Calculations on a single germanium vacancy near the boundary between SiO2 and (001) Si0.75Ge0.25 pseudomorphically strained to silicon (4.7 Å from interface 2 on the Si0.75Ge0.25 side, at a site with 1 Ge and 3 Si nearest neighbours) with TASK (remark: one site in one model; shallow levels aren't counted; a nearby site is lower; a lower state of another sort isn't counted; the defect moves or rebonds away from this site) yield a thermodynamically stable charge state for EF at the Si0.75Ge0.25 valence band maximum of 0.00 e and a favored charge state under n-type-limit conditions, EF = EC of Si0.75Ge0.25 of -2 e.
Calculations on a Si interstitial defect in rhombohedral Bi2Se3 with HSE06 yield a closest silicon–selenium distance, charge state +4 of 2.25 Å and a closest silicon–selenium distance, charge state +2 of 2.31 Å.
Calculations on InAlP2 (P-4m2) with Si on 3.12% of the In sites (3.4×10²⁰ cm⁻³) (ordered alloy, periodic array of neutral dopants, at the undoped r2SCAN lattice, no spin-orbit coupling) with r2SCAN (remark: not checked against measurements) yield an energy of the conduction-band valley on the Γ→Z line at 0.21 of its length relative to the CB minimum, undoped host of 0.133 eV, a change on doping in the energy of the conduction valley at 0.21 of the way from Γ to Z relative to the band edge of -0.062 eV, a R electron valley energy relative to the conduction band bottom in the undoped host of 0.264 eV and a change in the R-point conduction valley energy measured from the band edge due to doping of 0.019 eV.
With r2SCAN+rVV10, we obtain for an adatom of Ni on free-standing monolayer antimonene (buckled honeycomb) a stable defect charge q (EF = midgap) of 0.00 e.
With r2SCAN on r2SCAN+rVV10 geometries, we obtain for a surface O atom (bonded to Zr, and to Zr of the adsorbate; accepting an H bond from O; 0.5 Å above the adsorbate-free surface's top heavy atom) beside the adsorbed product of the step O-H* + O-Zr(C5H5)(NMe2)2* → (O)2Zr(C5H5)(NMe2)* + HNMe2 (earlier: ZrCp(NMe2)3 binds at O-H and loses NMe2 as HNMe2) on hydroxylated monoclinic ZrO2 (-111) facet with 4.5 μ-OH groups per nm² (surface concentration Γ = 0.75 nm⁻²) (remark: the product may have lower forms) a Bader effective charge of oxygen in the ground state of -1.25 e and a Bader charge of O with the core hole (hole charge included) of -0.77 e.
With HSE06, we obtain for a pair made of F at the O position and Hf at the Al position in sapphire (Al2O3) (charge +1, spin 1/2, about C1 symmetry, nucleus: F with 2 Al at 1.77 to 1.96 Å and 1 Hf at 2.10 Å, part of the defect, 2.1 Å from the atom with the most spin) a Voronoi spin population of the atom of 0.100 electrons, a spin-up minus spin-down s occupation in the atom's PAW sphere of 0.003 electrons and a p-orbital spin population in the atom's PAW sphere of 0.027 electrons.
Calculations on the band of the O-H stretch of hydrogen-bonded OH bonded to Si (one mode per cell) at the reacting site after the step O-H* + (O)2MoCl3* → (O)3MoCl2* + HCl (earlier: MoCl5 binds at O-H and loses Cl as HCl, then the grafted group loses Cl as HCl to another O-H) on amorphous SiO2 slab bearing 4.1 OH per square nanometer of surface (computational cell 1.5 nm² in area) with r2SCAN+rVV10 (remark: not checked against measurements; one small patch, and a learned potential made the glass; the product may have lower forms) yield an absolute IR intensity A per cell (E-field perpendicular to the surface) of 8.5 km/mol.
Calculations on the aqueous cleavage of the Si-C bond of Si(OH)3-CF3 (a cluster model of a low-k film, as made or after a plasma) by acid hydrolysis with H3O⁺ (1 M etchant, 3 more waters treated explicitly, associative channel) with LC-ωPBE-D3(BJ)/SMD//B3LYP-D4 (remark: this method missed its lab check; probably too high, as the hydronium must stay beside the bond) yield a complexation free energy at 25 °C (reactant complex minus separated reactants) of 33.0 kJ/mol, a first transition-state free energy with respect to infinitely separated reactants (silicon–oxygen bond formation and hydrogen transfer, 25 °C) of 106.0 kJ/mol, a ΔGIM relative to the sum of the isolated reactants (adduct intermediate, T = 25 °C) of 89.7 kJ/mol, a ΔG(TS2) vs. separated reactants (Si–C scission, 2 H transfers, 25 °C) of 160.3 kJ/mol and a product-complex free energy at 25 °C, referenced to the free reactants of -66.7 kJ/mol.
Calculations on a pair made of Sc at the Hf position and a vacancy on the O sublattice in monoclinic HfO2 (charge +2, spin 1/2, on the O site with 3 Hf at a mean 2.08 Å, about C1 symmetry, nucleus: Hf with 7 O at 2.04 to 2.26 Å, 4.61 Å from the atom with the most spin) with HSE06 (remark: the isotropic part lacks core polarization) yield an isotropic hyperfine coupling constant of ¹⁷⁷Hf of 3.06 MHz and an axial part (A∥ − A_iso)/2 of the ¹⁷⁷Hf hyperfine tensor of 1.20 MHz.
With r2SCAN, we obtain for a Ga atom (with a share of the trapped electrons; neighbours O at 1.83, 1.91 and 1.97 Å; nearest metal Zn at 2.34 Å; 4.07 Å from the defect) at interstitial H (charge -1; as a hydroxyl; nearest metals Zn at 2.2 Å, Zn at 2.3 Å, Zn at 2.4 Å, Zn at 2.5 Å and Zn at 2.8 Å) in Ga-Zn-O in the amorphous phase (Ga:Zn at. ratio 1:1) (remark: not checked against measurements; a learned potential made the glass; metals trap two of the electrons; includes a lasting rearrangement of the glass; without the cell's charged background, about 0.2 eV higher per unit of positive charge; with the core hole its sign may differ) an initial-state Ga 1s binding energy relative to the average for gallium in the defect-free film of -0.14 eV and an initial-state Ga 1s core-level binding energy shift relative to the same atom in the defect-free structure of -0.07 eV.
With HSE06 on r2SCAN+rVV10 geometries, we obtain for polar orthorhombic (Pca21) ZrO2 with C on 1.56% of the anion sites and compensating vacancies on 1.56% of the O sites (stress-free, Zr32CO62 cell, uniform polarization reversal through the tetragonal structure) a computed Eg (at the transition state) of 3.92 eV.
Calculations on the exchange reaction RhF6(g) + Zn(C2H5)2(g) → Rh(C2H5)F5(g) + Zn(C2H5)F(g) with transition-state theory with Eckart tunneling on PW6B95-D3(BJ)//ωB97X-D3(BJ) (remark: not checked against measurements; in ωB97M-V at 300 °C it's limited by collisions, so only an upper bound; overstated, as the saddle lies below the reactants; the pair may be trapped as a complex; another path may be far faster) yield a log₁₀ of the second-order rate constant (cm³ molecule⁻¹ s⁻¹) in the infinite-pressure limit at 100 °C of -9.6, a log₁₀ of the second-order rate constant (cm³ molecule⁻¹ s⁻¹) in the infinite-pressure limit at 200 °C of -9.6, a log₁₀ of the second-order rate constant (cm³ molecule⁻¹ s⁻¹) in the infinite-pressure limit at 300 °C of -9.5 and a log₁₀ of the second-order rate constant (cm³ molecule⁻¹ s⁻¹) in the infinite-pressure limit at 400 °C of -9.5.
With harmonic transition-state theory on rev-vdW-DF2, we obtain for CoH(PF3)4* → Co(PF3)4* + H* on Co/Si-terminated CoSi(100) with 10.2 H/nm² preadsorbed (slab area 1.56 × 10⁻¹⁴ cm² per cell) (remark: this method missed its lab check on clean surfaces' barriers; the barrier may be too high, as the path starts above the reactants' lowest state; no saddle, and the path may rise further; may be too fast, as any rise to the separated fragments isn't counted) a log10 of the forward rate coefficient in s⁻¹ at 200 °C of 6.9, a log10 of the forward rate coefficient in s⁻¹ at 300 °C of 7.8, a log10 of the forward rate coefficient in s⁻¹ at 400 °C of 8.5 and a log10 γ (reaction probability per gas-phase collision with the surface, no blocking by the layer, 300 °C) of -5.1.
Calculations on one impact of a neutral 15 eV Ar atom on F-modified Si(100) (13.5 F nm⁻² added to the bare p(2×2) buckled-dimer reconstruction) (along the normal, aimed 0.1 Å from the highest Si atom, closest distance of the line 1.30 Å to F 0.8 Å above the top and 1.50 Å to F 0.6 Å above the top, with the slab at 0 K, depths taken from the host's highest atom, positive beneath, negative above) with r2SCAN molecular dynamics (remark: the total energy wasn't well conserved; one trajectory, not a mean) yield a rise in potential energy 75.4 fs into the simulation of 8.56 eV, a rise in potential energy 96.4 fs into the simulation of 8.18 eV, a rise in potential energy 117.4 fs into the simulation of 8.12 eV, a rise in potential energy 158.2 fs into the simulation of 8.20 eV and a rise in potential energy 280.3 fs into the simulation of 6.07 eV.
With r2SCAN ΔSCF on r2SCAN+rVV10 geometries, we obtain for an O atom (bonded to C and Si, and to Ru of the surface; one of 2 alike) of intact adsorbed Si(nPr)(OMe)3 on Ru(0001)-p(2×2)-O (θ = 1/4, hcp sites) (surface concentration Γ = 0.57 nm⁻²) (remark: not checked against measurements) a core-level O 1s binding-energy shift (relative to O bonded to C and Si in gaseous Si(nPr)(OMe)3, after adding the adsorbate-free surface's work function) of -0.05 eV, an initial-state part of the O 1s shift (relative to O bonded to C and Si in gaseous Si(nPr)(OMe)3, after adding the adsorbate-free surface's work function) of 2.42 eV and a final-state (screening) part of the O 1s shift (relative to O bonded to C and Si in gaseous Si(nPr)(OMe)3, after adding the adsorbate-free surface's work function) of -2.47 eV.
Calculations on the abstraction reaction Ga(C2H5)3 + CH3 → Ga(CH3CH)(C2H5)2 + CH4 in the gas phase with ωB97X-D3(BJ) yield a q_Hirshfeld(Ga) in product 1 of 0.46 e, a length of the new carbon–hydrogen bond in the second reaction product of 1.10 Å, a Mayer bond order between the newly bonded C and H atoms in the second product of 1.00 and a Hirshfeld charge of the carbon atom in the second product of -0.17 e.